{"formula": "Zn3PI3", "sg": "#6", "xc": "DFT (PBEsol)", "lowest optical phonon at the zone centre (negative if imaginary) [cm⁻¹]": 35.60, "mean electronic relative permittivity": 6.155, "long-wavelength refractive index (mean over directions)": 2.481}